Relaxed structures from a DFT study of a free-standing 0.49 nm diameter [2-1-10] nanowire of Pt2Al3 (P-3m1); 5 atoms per repeat

They can include metastable forms, forms that only their symmetry keeps from distorting, and reference structures, such as a clean host or a free molecule. Many lattices were held, and may come from another functional.

A wire (3 Al and 2 Pt atoms), relaxed in PBEsol:
5
Lattice="4.2083 0 0 0 15.1 0 0 -7.55 13.077" pbc="T F F"
Al 0.017 4.683 5.077
Pt 2.122 3.536 5.77
Al 0.017 2.197 5.872
Pt 0.018 4.087 7.509
Al 2.122 4.372 8.464

A wire (3 Al and 2 Pt atoms), relaxed in r2SCAN:
5
Lattice="4.2083 0 0 0 15.1 0 0 -7.55 13.077" pbc="T F F"
Al 0 4.644 5.07
Pt 2.104 3.513 5.772
Al 0 2.189 5.909
Pt 0 4.106 7.509
Al 2.104 4.422 8.433
